{"compound": "BaSrBi6", "space_group": "Fm-3m", "method": "r2SCAN+rVV10", "E_form [eV per atom]": -0.53}
{"compound": "Cs2KCoF6", "space_group": "Fm-3m", "method": "HSE", "calculated VBM–CBM gap [eV]": 5.38}
{"compound": "RbLiCl2", "space_group": "P4/nmm", "method": "r2SCAN+rVV10", "low-frequency dielectric constant": 6.3}
{"compound": "LuTiNbO6", "space_group": "P3", "method": "HSE", "E_form [eV per atom]": -3.20}